## Cu3Sn in P6_3/mmc, applied [1-100]–[11-20] shear of +2.25%
r2SCAN+rVV10 results
density of states within about 0.2 eV of the Fermi energy: 0.273 states/eV per atom
strain-induced change in total energy: 0.369 meV per atom
σ_shear: 0.492 GPa

## Ti2W in I4/mmm, +1.5% biaxial strain parallel to (001)
SevenNet-0 (machine-learned potential) results
remark: without LO-TO splitting
ω_max(Γ): 251 cm^-1

## BaIn2Ga2 in I4/mmm, at 2 GPa
HSE06 hybrid DFT results
density of states within about 0.2 eV of the Fermi energy: 0.197 states/eV per atom

## LiCuS in Cmcm
HSE12s results
calculated electronic band gap: 2.26 eV
observed: LiCuS (phase not stated): optical gap 2.0 eV (assuming indirect transition, sputtered film, optical transmission and reflection)